Simulation summary

Calculations on a (101)-oriented LaSc2Y2 surface [P4/mbm] (11.5-Å-thick slab) with DFT-HSE06 yield a vacuum work function of 2.97 eV.

With r2SCAN+D3(BJ), we obtain for a substitutional Ca impurity at the Mo site in 2H-molybdenum(IV) selenide (x_Ca = 5.56%) (remark: doubtful: the moment doesn't fit the electron count, so bands are partly filled on this k-mesh) a net μ_spin per cell of 1.893 μB and a largest atomic spin magnetic moment of 0.246 μB.

Calculations on InAlGa6Sb8 [Fmm2] (far pair) with DFT-HSE06 yield a shortest Al–Al distance of 7.581 angstrom.

With DFT-r2SCAN, we obtain for the neutral He interstitial in AtCa2Sb [R-3m] (28 atoms per supercell) a calculated maximum gap around the Fermi energy of 1.650 eV and a calculated HOMO-LUMO gap of 1.650 eV.

With OFR2, we obtain for a neutral Si vacancy defect in Al6RuSi2 [P31m] (27 atoms per supercell) a near-Fermi-level density of states (DOS, window half-width ≈ 0.4 eV) of 0.373 states/eV per atom.

Calculations on GaRhSb [F-43m] with PET-OMat-S (machine-learned potential) (remark: without LO-TO splitting) yield a top zone-centre optical mode of 169 cm^-1.

With DFT-HSE06, we obtain for the (100) surface of In2GaAlTe4 [C2] (17.6 Å film) a calculated energy gap of 1.30 eV.

Calculations on Au4GaGe3La2 [C222] with DFT-r2SCAN yield a near-Fermi-level density of states (DOS, window half-width ≈ 0.4 eV) of 0.342 states/eV per atom.